Simulation summary

MnIn2F6 (manganese indium fluoride) (Imma, no. 74)
functional: r2SCAN+rVV10 with independent particles and HSE06's gap
reciprocal dispersive power: 24.1
spread of the absorption onset energy E_onset between polarisations: 0.15 eV
ion-clamped dielectric constant within the independent-particle approximation (IPA): 2.48
absorption coefficient at 589 nm: 0.00 per μm

Rb3Mo2Br9 (P63/mmc)
functional: r2SCAN+U+rVV10 with independent particles and r2SCAN+U+rVV10's gap
reciprocal dispersive power: 15.4
ion-clamped dielectric constant within the independent-particle approximation (IPA): 3.85

Sr3GeO5 (P4/ncc, no. 130)
functional: r2SCAN with independent particles and HSE06's gap
reciprocal dispersive power: 44.3
spread of the absorption onset energy E_onset between polarisations: 0.03 eV
ion-clamped dielectric constant within the independent-particle approximation (IPA): 3.12
theoretical maximum solar cell efficiency for a film 500 nm thick: 0.0 %
absorption coefficient at 589 nm: 0.00 per μm

Zr2La2O5S2 (I4/mmm, no. 139)
functional: r2SCAN with independent particles and HSE06's gap
reciprocal dispersive power: 22.8
spread of the absorption onset energy E_onset between polarisations: 0.56 eV
ion-clamped dielectric constant within the independent-particle approximation (IPA): 4.83
theoretical maximum solar cell efficiency for a film 500 nm thick: 0.3 %
absorption coefficient at 589 nm: 0.00 per μm